Computed values

1. gaseous MgCpH⁻, doublet, anion of: (cyclopentadienyl)hydridomagnesium: ωB97X-D3(BJ) (remark: more diffuse functions might bind the anion more; the ion is at best metastable) shortest Mg-C distance (center to ligand) 2.400 Å, longest Mg-C distance (center to ligand) 2.472 Å, Mg-H distance (center to ligand) 1.757 Å, Cp-Mg-H angle 129 degrees
2. amorphous In-Ga-Zn oxide (In:Ga:Zn = 3:2:1), O atom (bonded to 2 In and 2 Ga; 3.76 Å from the defect) at interstitial H (charge +1; as a hydroxyl; nearest metals In at 2.6 Å, Ga at 2.6 Å, In at 2.8 Å, In at 3.1 Å and In at 3.1 Å): LAK on r2SCAN geometries (remark: such values missed their lab check; a learned potential made the glass; includes a lasting rearrangement of the glass) quadrupole coupling C_Q of ¹⁷O 1.88 MHz
3. gas-phase reaction AlMe2(NEtMe) → AlMe2 + NEtMe: a collision-limit estimate on ωB97M-V//PBE0-D3(BJ) (remark: not checked against measurements) log10 of an upper bound on the high-pressure rate constant in s⁻¹ (200 °C) -24.8, log10 of an upper bound on the high-pressure rate constant in s⁻¹ (300 °C) -17.1, log10 of an upper bound on the high-pressure rate constant in s⁻¹ (400 °C) -11.7
4. (101) surface of α-cristobalite SiO2 with a single-silanol density of 4.9 nm⁻², O atom (in C4H8O; bonded to C, and to Si of the surface) of reacted butanal (turned into C4H9O2 (with OH from the slab, on Si)), areal coverage of 0.61 per square nanometer: r2SCAN on r2SCAN+rVV10 geometries (remark: other products may be lower) Bader charge of O (ground state) -1.42 e, Bader charge of O (with the core hole, counting its charge) -0.80 e, adsorbate's gain of Bader electrons with the core hole (which overstates the charge transfer) 0.26
5. clean C54-TiSi2(001) slab, surface Ti atom (bonded to 8 Si, and to F of the adsorbate; 0.1 Å above the adsorbate-free surface's top heavy atom; one of 2 alike) beside reacted F2 (split into 2 × F (on Ti)), areal coverage of 0.64 per square nanometer: r2SCAN+rVV10 (remark: the thin slab distorts; the surface is metastable, as it has a lower form; other products may be lower) shortest bond length Ti-Si 2.66 Å, longest bond length Ti-Si 2.94 Å, bond length Ti-F (to the adsorbate) 1.80 Å
6. low-density amorphous InGaZnO4 (4.75 g/cm³), In atom (neighbours O at 2.06, 2.07, 2.12, 2.19 and 2.19 Å; nearest metal Ga at 2.90 Å; 4.53 Å from the defect) at an O vacancy (charge +1; the missing O was bonded to 2 In and 1 Ga; nearest metals Ga at 1.7 Å, In at 2.0 Å, In at 2.3 Å, Ga at 3.3 Å and Zn at 3.8 Å): HSE06 on r2SCAN geometries (remark: a learned potential made the glass; this form is never the stable one in HSE06) net s spin on the atom (in its PAW sphere) 0.002 electrons, net p spin on the atom (in its PAW sphere) 0.001 electrons, net d spin on the atom (in its PAW sphere) 0.000 electrons
7. pair of neutral Si and Ga atoms in vacuum, lowest electronic state found, relative to the separated-atom limit: scalar-relativistic PBE0 (remark: not checked against measurements) interaction energy (1.8 Å apart) 0.480 eV, interaction energy (2 Å apart) -1.505 eV, interaction energy (2.2 Å apart) -2.321 eV
8. pristine tungsten (110) substrate, B atom (in BH2; bonded to 2 H, and to 4 W of the surface) of reacted B2H6 (split into BH3 (on W), BH2 (on W) and H (on W)), areal coverage of 0.88 per square nanometer: PBEsol ΔSCF on r2SCAN+rVV10 geometries (remark: not checked against measurements; other products may be lower) core-level B 1s binding-energy shift (relative to B bonded to 4 H and B in gaseous B2H6, after adding the adsorbate-free surface's work function) -3.50 eV